Computed values

Compound, Case, Theory, Remark, net Ru gain per ALD cycle at a substrate temperature of 400 °C [atoms/nm²]
thermal ALD of ruthenium films on Ru(10-11) from the diene complex Ru(dmbd)(CO)3 with HCOOH as the second reactant, "doses: 10 Pa for 2 s then 100 Pa for 10 s, with 5 s purges, dmbd: 2,3-dimethylbutadiene", a mean-field microkinetic model on r2SCAN+rVV10//rev-vdW-DF2 (worse than guessing on published processes), "this model missed its lab check; the precursor already loosens a ligand as it lands; the model has no sink for the precursor's carbon, so any that stays limits growth; self-limited growth", 2.8